| Compound | Space group | System | Functional | Result |
|---|---|---|---|---|
| Ti3NiPd2Ge3 | Amm2 | ε_[100] = +1.5%, uniaxial | HSE06 | N(E) within ~0.2 eV of EF 0.299 states/eV per atom; elastic strain energy 1.401 meV per atom; uniaxial stress (tension positive) 2.039 GPa |
| SrAuSi | P-6m2 | - | HSEsol | N(E) within ~0.2 eV of EF 0.443 states/eV per atom; average band velocity magnitude at EF 6.643 10⁵ m/s; arithmetic mean of the Voigt and Reuss shear moduli 32.02 GPa; Hill-averaged Young's modulus 83.25 GPa; stiffness matrix element C11 138.1 GPa; stiffness matrix element C12 65.42 GPa |
| NbPt2 | Fd-3m | in the NbCo2 lattice | HSE12 | N(E) within ~0.2 eV of EF 0.673 states/eV per atom |
| Mo2AlSb3 | P-4m2 | - | HISS | N(E) within ~0.2 eV of EF 0.173 states/eV per atom; spin polarisation near the Fermi level 36.73 %; largest single-site spin moment (m_max) 0.938 μB |
| LaYAl2 | P4/mmm | - | LDA (VWN) | N(E) within ~0.2 eV of EF 0.479 states/eV per atom |
| BaRh2Ga | R-3m | - | MS-PBEl | N(E) within ~0.2 eV of EF 0.686 states/eV per atom; average band velocity magnitude at EF 3.768 10⁵ m/s |
| Ti2CSb | P6_3/mmc | - | HSE06 | N(E) within ~0.2 eV of EF 0.540 states/eV per atom |
| LaYCu2Ge2 | P-3m1 | - | vdW-DF2 | N(E) within ~0.2 eV of EF 0.289 states/eV per atom |
| ordered Sn1.5Si0.5Pb3 | R3m | - | HSE06 | N(E) within ~0.2 eV of EF 0.178 states/eV per atom |
| CdSnSeTe | R-3m | in the PbSnSeTe lattice | AM05+U+SOC | N(E) within ~0.2 eV of EF 0.125 states/eV per atom |
| BaMg | Fd-3m | - | LDA | N(E) within ~0.2 eV of EF 0.299 states/eV per atom |
| YSi2 | P6/mmm | - | PBEsol | N(E) within ~0.2 eV of EF 0.579 states/eV per atom; average band velocity magnitude at EF 6.970 10⁵ m/s |